DFT results

At the r²SCAN level, CaNbSi₂O₇ [No. 5] shows a DOS within ~0.4 eV of E_F of 0.470 states/eV per atom.

According to HSE06, a neutral O vacancy (next to 2 Ti) in CaTi₂IrO₈ [No. 65] (24 atoms/cell) has a DOS within ~0.4 eV of E_F of 0.262 states/eV per atom.

According to HSE06, the (100) surface of NpPd2Ge2 [I4/mmm] (8.2 Å film) has a magnetic moment of 0.91 Bohr magnetons per atom.

At the HSE06 level, ZrNi8Zn3 [P3m1] shows a DOS within ~0.4 eV of E_F of 0.550 states/eV per atom.

At the r²SCAN level, the (112̄0) face of Na₂Li₂SrP₂ [No. 166] (8.8-Å-thick slab) shows an E_surf of 0.72 J/m^2.

At the WC level, a neutral interstitial O atom in ordered CaMg₀.₅Zn₀.₅Bi₂ [No. 119] (32-atom cell, chemical potentials of the pure elements) (remark: doubtful: it includes the strain energy of another functional's geometry) shows a formation energy of -3.21 eV.

At the HSEsol level, Ba₄SO₃ [No. 64] shows a calculated E_gap of 3.09 eV.

According to PET-OMat-S+D3(BJ) (machine-learned potential), a sheet of YHBrI [No. 186] (layer number N = 1) has a cleaving energy of 0.27 J/m^2.

According to PBEsol, a neutral Pb vacancy (site 4 of 6) in Pb₆SnSSe₆ [No. 8] (42-atom cell, chemical potentials of the pure elements) has a formation energy of 1.77 eV.

According to HSE06, La₁₀ZnAgPb₆ [No. 162] has a K_0 of 49 GPa.

At the PET-OMat-S (machine-learned potential) level, Pu₂ZnGa₃ [No. 166] shows a volume of 19.3 Å³ per atom.

At the PBEsol level, a Zr dopant on a Ca site in cubic calcium fluoride (substitution level 1/8) shows a calculated maximum bandgap in the neighbourhood of the Fermi energy of 6.665 eV and a calculated energy of the lowest unoccupied state relative to the highest occupied state of 0.276 eV. In experiments on undoped CaF2 (Fm-3m), the band gap is 12.0 eV (approximate value).

At the r²SCAN level, Au₃Ag₂Sn₂ [No. 12] shows a DOS within ~0.2 eV of E_F of 0.326 states/eV per atom.

According to PBEsol, Ba₂MgS₂I₂ [No. 139] (remark: without LO-TO splitting) has a highest-frequency Γ mode without LO–TO splitting of 362 1/cm.

According to PBEsol, BaMgPt₂In [No. 119] has a DOS within ~0.4 eV of E_F of 0.470 states/eV per atom, a VRH shear modulus G of 24.07 GPa, a modulus of elasticity (Hill average) of 65.67 GPa, an elastic stiffness c11 of 104.1 GPa, an elastic stiffness c12 of 54.91 GPa and an elastic stiffness c13 of 72.07 GPa.

At the r²SCAN level, a neutral Hf-on-Ir antisite in HfIrAl5 [P4/mmm] (56-atom cell, from the pure elements) shows a formation energy of 5.26 eV.

At the HSE06@PBE level, the (100) face of Cd₆S₅Te [No. 5] (12.6-Å-thick slab) shows an E_vac − E_VBM of 6.26 eV.

According to vdW-DF-cx, a Cd dopant on a Pd site (next to 7 Ge and 1 Pd) in Pd₃Ge₄ [No. 166] (substitution level 1/12) (remark: doubtful: it includes the strain energy of another functional's geometry) has a ΔE_sub of 1.55 eV.

At the MACE-MPA-0 (machine-learned potential) level, a neutral Rh vacancy in HfRh₃B [No. 221] (35-atom cell, chemical potentials of the pure elements) shows a formation energy of 0.69 eV.

According to HISS, a neutral Au vacancy (next to 3 Au, 3 In and 6 Pd) in Pd₄Au₃In₂ [No. 12] (36 atoms/cell) has a DOS within ~0.4 eV of E_F of 0.268 states/eV per atom.

At the optB88-vdW level, the (010) face of Pd₂Cu₂Sn [No. 12] (8.0-Å-thick slab) (remark: doubtful: it includes the strain energy of another functional's geometry) shows an E_surf of 1.21 J/m^2.

According to r²SCAN, Mg₂Pt₅AsP [No. 99] has a ΔE_f of -0.62 eV per atom.

At the PBEsol level, Pd₄Au₄Bi [No. 12] shows a volume of 16.7 Å³ per atom.

According to SOGGA11, a neutral Mo-on-Se antisite (site 2 of 7) in TiMo₃Se₇Te [No. 1] (24 atoms/cell) (remark: doubtful: the cells may differ in a second way, such as a distortion that only some of them made, so their differences needn't come from the stated change) has a DOS within ~0.4 eV of E_F of 0.312 states/eV per atom.

According to r²SCAN, the (311) face of polonium [No. 221] (7.0-Å-thick slab) has an average nearest-neighbour interatomic distance of 3.170 Å, a film thickness t from the outermost nuclear positions of 5.420 Å and a separation of the closest pair of atoms of 3.123 Å.

According to r²SCAN, the (101) face of ordered W₀.₅Mo₀.₅Pd₂ [No. 123] (10.6-Å-thick slab) has an E_surf of 2.17 J/m^2.

At the HSEsol level, a sheet of Hf3S2SeTe3 [R3] (1 layer) shows a calculated minimum direct band gap of 1.226 eV.

According to AM05, the (110) face of HfTiCu [No. 107] (6.4-Å-thick slab) has an electron work function of 3.31 eV.

According to PBEsol, the (001) surface of CaCrO3 [Pnma] (5.2 Å film) (remark: not the ground state) has a calculated E_gap of 0.00 eV.

At the PET-OMAD-S (machine-learned potential) level, GaAl₂As₃ [No. 31] shows a K_0 of 66 GPa.

According to LDA, ZrNbFe₂P₂ [No. 31] has a ΔE_f of -1.16 eV per atom.

According to r²SCAN, B substituting for Al (site 3 of 3) in GaAl5P6 [P-4m2] (1 in 20) has a lattice constant a of 3.847 Å, a c lattice constant of 16.28 Å, an average nearest-neighbor distance at the 4-coordinate dopant site of 2.081 Å and a relative change in volume per atom of -2.077 %.